{"formula": "IST", "sg": "Immm", "case": "(010)-oriented surface", "xc": "r2SCAN+rVV10", "surface formation energy [J m-2]": 0.43}
{"formula": "Ag2FeI4", "sg": "I-42m", "xc": "r2SCANh", "calculated Eg (direct) [eV]": 2.20, "theoretical density [g cm⁻³]": 4.93, "E_hull (compound itself excluded from the hull) [meV per atom]": 3}